{"formula": "isolated slab with 8 metal-atom layers built from bulk ferroelectric Pca21 Hf0.5Zr0.5O2 in the (011) orientation", "case": "alternating hafnium and zirconium planes, polar c axis, oxygen replaced with fluorine in a 1:2 ratio, 1 O replaced for every 37 Å² of each face, faces designated by the polarization as cut", "xc": "r²SCAN+rVV10", "remark": "not checked against measurements; the film left that phase as it relaxed, and what it became depends on the search", "mean bond length of F bound to 1 cation (at the polarization's negative face) [Å]": 1.91, "mean Bader charge of F bound to 1 cation (at the polarization's negative face) [e]": -0.70, "mean cation–F bond length for 2-coordinate F on the negatively polarized surface [Å]": 2.17, "avg. F Bader charge (bound to 2 cations, negative polar face) [e]": -0.79, "mean cation–O bond length for 3-coordinate O on the negatively polarized surface [Å]": 2.11, "avg. O Bader charge (bound to 3 cations, negative polar face) [e]": -1.30}